1. MgZrN2 in R-3m, (11-20) surface, 6.4 Å film: DFT-PBE ionization energy 3.99 eV